Calculated properties

At the a calculation of Eu²⁺'s light (r2SCAN+U ΔSCF and a learned potential's force constants) level, BeCaSiO4 (P1) shows a width of Eu²⁺'s emission band at 300 K of 320 meV. At the a calculation of Eu²⁺'s light (r2SCAN+U ΔSCF and a learned potential's force constants) level, Lu2GaAlO6 (P21/c) shows a width of Eu²⁺'s emission band at 300 K of 418 meV.